Simulation summary

rhombohedral LaPd2Si [No. 166] was studied in TM, where its density of states within about 0.2 eV of the Fermi level equals 0.542 states/eV per atom and its mean Fermi velocity equals 5.514 10⁵ m/s. rhombohedral VTa4 [No. 166] was studied in r2SCAN+SOC, where its density of states within about 0.2 eV of the Fermi level equals 1.419 states/eV per atom. cubic RuCu2Al [No. 216] was studied in vdW-DF-C09, where its formation energy equals -0.16 eV per atom. tetragonal In4BP5 [No. 119] was studied in r2SCAN meta-GGA, where its density equals 4.596 g/cm³, its mean distance to the nearest neighbour equals 2.423 Å, its lattice constant a equals 3.936 Å, its lattice constant c equals 29.16 Å and its mean distance from the In site to its 4 nearest neighbours equals 2.517 Å. tetragonal RbK3Na4S4 [No. 107] was studied in r2SCAN meta-GGA, where its static dielectric constant equals 8.1. Within HISS+SOC, monoclinic Zr4CN3 [No. 6] (using the Nb4CN3 cell parameters) is found to have a density of states within about 0.2 eV of the Fermi level of 0.265 states/eV per atom. monoclinic ScAlO3 [No. 11] was studied in DFT-LDA, where its lowest optical phonon at the zone centre (negative if imaginary) equals 124.3 cm⁻¹. Hf2Al [I4/mmm] was studied in DFT-LDA, where its bulk modulus equals 124 GPa. trigonal SrTlO6I [No. 149] was studied in r2SCAN+D3(BJ)-ATM, where its lowest optical phonon at the zone centre (negative if imaginary) equals 53.27 cm⁻¹, its mean electronic relative permittivity equals 3.548 and its long-wavelength refractive index (mean over directions) equals 1.884. Within r2SCAN meta-GGA, tetragonal Rb2MnCl4Br2 [No. 139] (using the K2MnCl4Br2 cell parameters) is found to have a magnetic moment of 0.33 μB per atom. Within DD-r2SCANH, orthorhombic Zn7S3Te4 [No. 44] is found to have a computed smallest direct gap of 1.743 eV. Within evGW@r2SCAN, monoclinic K2CaPbO4 [No. 10] is found to have a computed band gap of 3.27 eV. trigonal ScInGa2N4 [No. 156] (at 1.5 GPa) was studied in BEEF-vdW, where its computed band gap equals 1.10 eV. Within rVV10, monoclinic La4Se3OAt4 [No. 8] (remark: without LO-TO splitting) is found to have a highest zone-center phonon of 367 cm⁻¹. Within PBEsol+DMFT, orthorhombic W2Mo [No. 65] is found to have a largest lasting moment of a d shell in the paramagnet of 0.079 μB, a largest instantaneous moment of a d shell of 1.713 μB and a mass enhancement of the quasiparticles of 1.035. trigonal Mg2CdZn3Se6 [No. 156] was studied in r2SCAN0, where its computed band gap equals 3.32 eV.